First-principles data

optB88-vdW//rev-vdW-DF2 predicts that CH₂C adsorbed on the Rh(211) surface (remark: the same calculation in rev-vdW-DF2 missed its lab check) has an E_form using CH₄ gas and H₂ gas as references of 1.54 eV.
HSE06 (relaxed in HSE06) predicts that H interstitial in amorphous In-Ga-Zn-O (In:Ga:Zn = 2:1:2) (site mean, EF set to the CBM, μ = ½E(H₂)) (remark: a learned potential made the glass; not checked against measurements) has a defect formation energy E^f[X^q] for q = +1 of -0.91 eV and a ΔEf for q = -1, considering only hydridic H for q = -1 of 1.13 eV.
r²SCAN+rVV10//rev-vdW-DF2 predicts that adsorbed SiBr₂N(CH₃)₂ on Si-terminated TaSi₂(101̄2) (remark: the same calculation in rev-vdW-DF2 missed its lab check) has a ΔE_form against gas-phase CH₄, NH₃, SiH₄, HBr and H₂ of -1.81 eV.
r²SCAN predicts that a-Ga-Zn-O (Ga:Zn = 1:2) containing an O_i defect (site that forms a peroxide in charge state 0, with one O bonded to Ga at 1.89 Å and Zn at 2.03 Å and the other to Zn at 2.05, 2.23 and 2.24 Å, EF at the CBM, relative to ½O₂) (remark: a learned potential made the glass; not checked against measurements, and a related check on crystals missed; a single hole may be bound too weakly; one site in one model) has a defect formation energy E^f[X^q] for q = -1 of -0.72 eV.
HSE predicts that F on O's site in amorphous In-Ga-Zn oxide (In:Ga:Zn = 3:1:2) (at an O site originally bonded to Ga at 1.95 Å, In at 2.08 Å, In at 2.19 Å, In at 2.27 Å, Fermi level at the conduction band minimum, against ½F2 and ½O2) (remark: a learned potential made the glass; not checked against measurements; one site in one model) has a defect formation energy E^f[X^q] for q = +1 of -0.63 eV and a defect formation energy E^f[X^q] for q = -1 of -0.17 eV.
HISS predicts that N on O's site in amorphous In-Ga-Zn oxide (In:Ga:Zn = 4:2:3) (at an O site originally bonded to Ga at 1.83 Å, Zn at 2.03 Å, In at 2.18 Å, Fermi level at the conduction band minimum, against ½N2 and ½O2) (remark: a learned potential made the glass; not checked against measurements, and a related check on crystals missed; a single hole may be bound too weakly; one site in one model) has a defect formation energy E^f[X^q] for q = 0 of 4.46 eV.
HSE06 (relaxed in HSE06) predicts that interstitial O in amorphous InGaZnO4 of low density (4.75 g/cm³) (at a site where it rests at charge 0 as a peroxide ion, with O bonded to Zn at 1.92 Å, In at 2.20 Å, and O bonded to In at 2.14 Å, In at 2.31 Å, Fermi level at the conduction band minimum, against ½O2) (remark: a learned potential made the glass; not checked against measurements, and a related check on crystals missed; one site in one model; includes a lasting rearrangement of the glass) has a defect formation energy E^f[X^q] for q = 0 of 0.72 eV and a defect formation energy E^f[X^q] for q = -1 of 0.41 eV.
RPBE//rev-vdW-DF2 predicts that CHCCHC on the Ni/Si-terminated NiSi(010) surface (b < a < c setting) (remark: the same calculation in rev-vdW-DF2 missed its lab check; the surface itself rearranges) has an E_form using CH₄ gas and H₂ gas as references of 6.53 eV.
optB88-vdW//rev-vdW-DF2 gives CH₃C(C)CH₂ adsorbed on the Ni(111) surface (remark: the same calculation in rev-vdW-DF2 missed its lab check) an E_form using CH₄ gas and H₂ gas as references of 3.56 eV.
rev-vdW-DF2 predicts that Ru(cyclo[CH₂CHCHCHCHCH])(C₆H₆)/Ru(101̄5) (remark: this method missed its lab check) has a formation energy, ΔE_form, using solid Ru, CH₄ gas and H₂ gas as references of 8.25 eV.
r²SCAN predicts that an O vacancy near the interface of amorphous Al2O3 on amorphous InGa3Zn2O8 (5.2 Å into the amorphous Al2O3 from interface 1, at a site bonded to 4 Al, Fermi level at the VBM of amorphous InGa3Zn2O8, against O2 molecules) (remark: one site in one model; not checked against measurements) has an E^f (q = +1) of 3.94 eV and an E^f (q = 0) of 6.75 eV.
HSE06 (relaxed in HSE06) gives substitutional F on the O site in amorphous In-Ga-O (In:Ga = 1:2) (site: O, original bonds: Ga 1.88/1.94/2.03/2.07 Å, Fermi level: CBM, reference states: ½F₂ and ½O₂) (remark: a learned potential made the glass; not checked against measurements; one site in one model; includes a lasting rearrangement of the glass) a defect formation energy E^f[X^q] for q = -1 of 0.76 eV.
rev-vdW-DF2 predicts that COOH adsorbed on Mo(110) with a precoverage of 2.7 CH₂CHCH₂ nm⁻² (surface cell area 1.12 nm²) (remark: this method missed its lab check on clean surfaces) has a ΔE_form with H₂O, CH₄ and H₂ gases as the energy reference of 0.59 eV and a ΔE_ads relative to the clean surface (positive = weaker adsorption) of 0.04 eV.
optB86b-vdW on r²SCAN geometries predicts that a neutral missing P atom (v_P) in hexagonal MoP (molybdenum monophosphide) (P6̄m2) (remark: not checked against measurements) has a formation energy relative to bulk P of 3.13 eV.
RPBE//rev-vdW-DF2 gives cyclo[CH2CHCHCHCHCH] adsorbed on Mo/Si-terminated tetragonal MoSi2(110) (remark: the same calculation in rev-vdW-DF2 missed its lab check) an E_form using CH₄ gas and H₂ gas as references of 7.43 eV.
HSE predicts that substitutional N on the O site in amorphous In-Zn-O (In:Zn = 1:1) (averaged over sites, EF = CBM, ½N₂ and ½O₂ references) (remark: a learned potential made the glass; not checked against measurements, and a related check on crystals missed) has a defect formation energy E^f[X^q] for q = +1 of 5.15 eV and a defect formation energy E^f[X^q] for q = -1 of 4.23 eV.
r²SCAN+rVV10//rev-vdW-DF2 predicts that the Al-terminated Al₃Ta(110) surface with adsorbed Al(CH₃CH(CH₂)CH₃)Br (remark: the same calculation in rev-vdW-DF2 missed its lab check) has a formation energy referenced to solid Al and gas-phase HBr, CH₄ and H₂ of 0.49 eV.
RPBE//rev-vdW-DF2 predicts that Al(CH3)Cl adsorbed on Al-terminated θ-CuAl2(001) (remark: the same calculation in rev-vdW-DF2 missed its lab check) has a formation energy referenced to solid Al and gas-phase CH₄, HCl and H₂ of -0.96 eV.
HISS predicts that the fluorine-on-oxygen substitutional defect in amorphous indium-gallium-zinc oxide (In:Ga:Zn molar ratio of 2:3:1) (O position with first-shell Ga at 1.84, 1.85 Å and In at 2.16 Å in the undefected host, EF at the CB minimum, (1/2)F₂ and (1/2)O₂ as energy references) (remark: a learned potential made the glass; not checked against measurements; one site in one model; the ion has left its site, so it's more like an interstitial near a neutral vacancy) has a defect formation energy E^f[X^q] for q = -1 of 0.91 eV.
DD-PBE0 predicts that the nitrogen-on-oxygen substitutional defect in amorphous indium-gallium-zinc oxide (In:Ga:Zn molar ratio of 3:1:1) (site: O, original bonds: In 2.12/2.24/2.34/2.37 Å, Fermi level: CBM, reference states: ½N₂ and ½O₂) (remark: a learned potential made the glass; not checked against measurements, and a related check on crystals missed; one site in one model) has a defect formation energy E^f[X^q] for q = -1 of 3.78 eV.
rev-vdW-DF2 predicts that adsorbed SiHF on Si-terminated Mo₅Si₃(110) (remark: this method missed its lab check) has a ΔE_form with HF, SiH₄ and H₂ gases as the energy reference of -2.00 eV.
RPBE//rev-vdW-DF2 gives adsorbed CCC on Si-terminated Mo₃Si(110) (remark: the same calculation in rev-vdW-DF2 missed its lab check) an E_form using CH₄ gas and H₂ gas as references of 6.53 eV.
RPBE//rev-vdW-DF2 predicts that SiN adsorbed on Al/Co-terminated CoAl(110) (remark: the same calculation in rev-vdW-DF2 missed its lab check) has a ΔE_form with NH₃, SiH₄ and H₂ gases as the energy reference of 0.21 eV.
rev-vdW-DF2 predicts that cyclo[CCCCHCHCH] adsorbed on Al-terminated Al3Ti(110) (remark: this method missed its lab check) has an E_form using CH₄ gas and H₂ gas as references of 7.57 eV.